Computed values

Cd1 Cr2 S1 Se3 (Imm2)
functional: r²SCAN
volume per atom: 21.7 Å^3/atom

Ca5Al2Si3O14 (C2/c)
functional: HSE06
calculated Eg: 6.59 eV

Ga4 In2 O9 (P-3c1)
functional: r²SCAN
bulk modulus: 211 GPa

(10-10)-oriented hexagonal Mn3Ge surface (P6_3/mmc)
functional: r²SCAN
γ_surf: 1.14 J/m^2

In2 S4 Te1 (I4/m)
functional: HSE06
calculated Eg: 2.39 eV

O4 Ta1 Ti1 (I4_1md), start: HSE06
functional: G0W0@HSE06
QP energy gap Eg from HSE06-based G0W0: 2.42 eV
spin-conserving Eg^dir (G0W0/HSE06): 2.43 eV
exchange splitting of the conduction band minimum from G0W0 on top of HSE06: 0.00 eV
VBM spin splitting (G0W0, HSE06 starting point): 0.00 eV

indium pyrosilicate (In2Si2O7) (C2/m)
functional: r²SCAN
bulk modulus: 171 GPa

Bi1 Ca1 Cs1 (P4/nmm)
functional: r²SCAN
mass per unit volume: 4.64 g/cc
decomposition energy ΔEd (compound minus competing phases): -117 meV per atom
atomisation energy per atom: 2.61 eV/atom

Br5 In2 La1 (Pnma)
functional: derived from G0W0@HSE06
ΔEg (G₀W₀ − HSE06): 1.16 eV

Ti4Cr2Ge5 (Ibam)
functional: r²SCAN
G-modulus: 93 GPa
Young's modulus: 221 GPa

Al1 Co1 Ga4 (I4/mcm)
functional: r²SCAN
G-modulus: 43 GPa
Young's modulus: 112 GPa

high-temperature clinoenstatite (MgSiO3) (C2/c)
functional: HSE06
calculated Eg: 6.58 eV
lab value: MgSiO3 (enstatite, Pbca): band gap = 8.8 eV (300 K, normal-incidence specular reflectance)